Compound  Space group  Method  Remark  Result
P2TeSe8  C2/m  DFT (LDA)  doubtful: it includes the strain energy of another functional's geometry  heat of formation 0.16 eV/atom
Ba<sub>6</sub>FeCoC<sub>8</sub>  P-1, #2  AM05  -  D(E) averaged from about 0.4 eV below to about 0.4 eV above E<sub>F</sub> 0.478 states/eV per atom; spin polarization near the Fermi level -28.38 %; largest atomic spin magnetic moment 1.496 Bohr magnetons
CsRbHgTe  P4222  PET-OMAD-S (machine-learned potential)  -  heat of formation -0.73 eV/atom
Pb<sub>2</sub>CaB<sub>6</sub>O<sub>12</sub>  R-3, #148  r2SCANh  -  calculated lowest direct band-gap energy E<sub>dir</sub> 5.920 eV; median optical transition energy 10.48 eV